We ran r2SCAN on tetragonal CuTi2Zr (P4/mmm, #123) and found that its ρλ product along the least favorable axis is 31.5 ×10⁻¹⁶ Ω m².